Simulation summary

C₆H₁₈Cr₂N₁₂ (space group #148), 2 GPa / rVV10 / CBM effective mass 3.80 mₑ
Kr (space group #225), biaxial ε∥ = +1%, (111) plane / LDA / CBM effective mass 0.51 mₑ; vs measured: unstrained Kr (solid, Fm-3m): electron mass 0.5 m_e (from Wannier series of methyl iodide impurity, impurity absorption spectra)